We ran r2SCAN on monoclinic F₆HgSiTl₂ in C2/m, No. 12 and found that its formation energy from the elements is -2.55 eV/atom.

We ran r2SCAN on YZr3Co8 in R3m and found that its m(Y) is -0.25 μB.